Computed values

Compound	Case	Theory	Remark	Result
the aqueous cleavage of the Ge-O bond of Ge(OH)3-OH by H2O2 (keeping its O-O bond)	3 further explicit waters, etchant at 1 mol/L, associative path	ωB97M-V/C-PCM//B3LYP-D4	this method missed its lab check; in ωB97M-V/SMD it lies below a neighboring minimum, so is no barrier from that side	Gibbs free energy change from the isolated reactants to the second transition state (hydrogen transfer) at 25 °C 43.6 kJ mol⁻¹
aqueous cleavage of the Si-O bond of SiF2-O in the ring SiF2O(SiH2O)2 (a cluster model of strained SiO2) by water (helped by H3PO4)	3 further explicit waters, etchant at 1 mol/L, associative path	r2SCAN-D4/SMD//B3LYP-D4	this method missed its lab check; in ωB97M-V/SMD it lies below a neighboring minimum, so is no barrier from that side	Gibbs free energy change from the isolated reactants to the second transition state (hydrogen transfer) at 25 °C 20.9 kJ mol⁻¹; Gibbs free energy change from the isolated reactants to the third transition state (coupled Si-O cleavage and H transfer) at 25 °C 23.3 kJ mol⁻¹
aqueous cleavage of the Sn-O bond of Sn(OH)3-OZn(OH)(H2O)2 (a cluster model of an oxide of In, Ga, Zn or Sn, such as IGZO or ITO) by H3PO4	3 further explicit waters, etchant at 1 mol/L, a path on which the metal first binds the new group	PBE0-D3(BJ)/SMD//B3LYP-D4	this method missed its lab check; in ωB97M-V/SMD it lies below a neighboring minimum, so is no barrier from that side; includes the metal's uptake of water; the metal may hold too few waters; forms with a further bridge, which can be much lower, were left out	Gibbs free energy change from the isolated reactants to the second transition state (hydrogen transfer) at 25 °C -113.5 kJ mol⁻¹
SiH3–GeH3 + H2O (aqueous Si–Ge cleavage, SiGe cluster model)	3 further explicit waters, in pure water, direct path with no adduct	DLPNO-CCSD(T)/CBS//B3LYP-D4 plus ωB97M-V/SMD solvation	this method missed its lab check; in ωB97M-V/SMD it lies below a neighboring minimum, so is no barrier from that side	Gibbs free energy of TS2 (2 H transfers) relative to the separated reactants at 25 °C 99.1 kJ mol⁻¹